1. 2H-SnS2 [P-3m1]: PBE0 (remark: the highest polar mode's) TO(Γ) frequency 356 cm^-1
2. xenotime HoPO4: LDA (remark: the highest polar mode's) TO(Γ) frequency 1066 cm^-1
3. cubic BaZrO3 [Pm-3m]: RPBE (remark: the highest polar mode's) TO(Γ) frequency 447 cm^-1
4. CsCl-type CsI [Pm-3m]: GGA-PBE TO(Γ) frequency 46.5 cm^-1 [measured: zone-centre TO phonon = 62 cm⁻¹ (infrared reflectivity oscillator fit)]
5. Mg2Si [Fm-3m]: rev-vdW-DF2 TO(Γ) frequency 275 cm^-1 [measured: zone-centre TO phonon = 278 cm⁻¹ (infrared absorption maximum)]
6. layered LiCoO2 [R-3m]: GGA-PBE (remark: the highest polar mode's) TO(Γ) frequency 522 cm^-1
7. B1 AgBr: SCAN TO(Γ) frequency 83.3 cm^-1 [measured: zone-centre TO phonon = 79.63 cm⁻¹]
8. rock salt EuS: vdW-DF-cx TO(Γ) frequency 221 cm^-1 [measured: zone-centre TO phonon = 186.5 cm⁻¹ (cubic, 2 K, IR measurement)]
9. NaCl-type SnTe: SCAN (remark: negative for an imaginary frequency, so the structure is unstable in this method) TO(Γ) frequency -55.3 cm^-1 [measured: zone-centre TO phonon = 3.2 meV (rock salt, 4 K)]
10. wurtzite CdS: GGA-PBEsol (remark: the highest polar mode's) TO(Γ) frequency 237 cm^-1 [measured: zone-centre TO phonon = 6.9 THz]
11. rock-salt CaS [Fm-3m]: revPBE TO(Γ) frequency 203 cm^-1 [measured: zone-centre TO phonon = 229 cm⁻¹]
12. rock salt MnO [Fm-3m]: B3LYP TO(Γ) frequency 220 cm^-1 [measured: zone-centre TO phonon = 268 cm⁻¹ (298 K, infrared absorption)]